Calculated properties

ZnHoCsTe3 (Cmcm, orthorhombic) / r²SCAN / ΔE_f: -1.31 eV/atom
TaHf3N2 (Cmcm, orthorhombic) / r²SCAN / theoretical density: 13.91 g/cm3 / energy above the convex hull of competing phases: 102 meV per atom / E_coh: 7.34 eV/atom / DOS at the Fermi level: 0.34 per eV per atom
BaRh3Ga2 (P6/mmm) / r²SCAN / ΔE_f: -0.67 eV/atom
PbMgLu (I4/mmm, tetragonal) / r²SCAN / bulk modulus B: 60 GPa
TlSbO3 (R-3, rhombohedral) / rev-vdW-DF2 / theoretical density: 6.87 g/cm3 / energy above the convex hull of competing phases: -87 meV per atom
NaV3O7 (C2) / r2SCAN+U, with HSE06's ε∞ / highest optical phonon frequency for q → 0 including the nonanalytic term: 975 1/cm
Nb3MgN4 (Cmmm, orthorhombic) / r2SCAN, from the Fermi surface / directionally averaged Drude plasma energy: 5.48 eV
ScAsO3 (R3m, rhombohedral) / r²SCAN / maximum shear piezoelectric coefficient: 28.0 pC/N / k²_max (thickness-shear mode): 16.0 %
Bi2CaO4 (C2/m, monoclinic), (001) surface plane / r2SCAN+rVV10 / ionization energy: 5.82 eV
FeY2C2 (C2/m, monoclinic) / r²SCAN / computed energy band gap: 0.00 eV
ZnHg2Te2S (Cmc2_1, orthorhombic) / r2SCAN+rVV10 / theoretical density: 7.23 g/cm3 / energy above the convex hull of competing phases: 95 meV per atom / E_coh: 2.21 eV/atom
BiPrBa (I4/mmm, tetragonal) / r²SCAN (remark: 4f moments left out; the magnetic order is undecided) / magnetization M: 0.23 μ_B/atom